Computed values

Bi2FeScO6 (space group P4/mmm) was studied in PBEsol+SOC, where its largest orbital moment on one atom, in size equals 0.094 μB.